Computed values

Compound	Symmetry	Functional	Reflectance (450 nm) [%]	Reflectance (550 nm) [%]	Reflectance (633 nm) [%]	Reflectance (650 nm) [%]
Ru2RhPt intermetallic	Pmma	r²SCAN	75	78	80	80
YPd6Sn4 intermetallic	P-6m2	r²SCAN	47	55	51	50
calcium magnesium platinum germanide Ca2MgPt2Ge3	Cm	r²SCAN	48	48	49	50
LaMg3In4 intermetallic	P4/mmm	r²SCAN	70	73	76	76
Zr2AgAl intermetallic	Pmmm	r²SCAN	49	53	55	55
Zr6PdZn intermetallic	Pm-3	r²SCAN	61	67	71	71
chromium aluminum germanide Cr6AlGe	Pm-3	r²SCAN	53	52	54	53
Ag2Zn2Sn intermetallic	P4/mbm	r²SCAN	81	82	83	83
YNiCu intermetallic	P-6m2	r²SCAN	59	54	59	59
MAB phase AlMn2B2	Cmmm	r²SCAN	43	44	47	47
CaYAu4 intermetallic	Amm2	r²SCAN	44	62	61	60
Ba2PtAu3Ga4 intermetallic	P-4m2	r²SCAN	57	69	68	68